Simulation summary

## hydroxylated monoclinic HfO2(-111) with terminal and bridging OH densities of 2.3 and 2.3 nm⁻² respectively, band of the bend of OH bonded to Al and Hf (mixed with the Al-C stretch of CH2 bonded to Al and C; the lower in wavenumber of 2 such; one mode per cell) at the reacting site after the step O-H* + AlEt3 → O-AlEt2* + C2H6, 1.3 nm² cell
rev-vdW-DF2 results
remark: not checked against measurements; the product may have lower forms
IR intensity per cell with the field normal to the surface: 0.3 km/mol